{"formula": "N-incorporated SiO₂ on the polar surfaces of 4H-SiC", "case": "C atom (bonded to 4 Si at 1.87 to 1.90 Å; 2.4 Å from the defect's centre; 3.3 Å into the 4H-SiC from the interface at the C face (000-1) of 4H-SiC) at interstitial H (charge 0; spin moment 1 μB; 2.1 Å into the 4H-SiC from the interface at the C face (000-1) of 4H-SiC) in a stack", "xc": "hybrid DFT (HSE06)", "remark": "one small model of the interface", "ground-state IAO charge of C [e]": -1.07}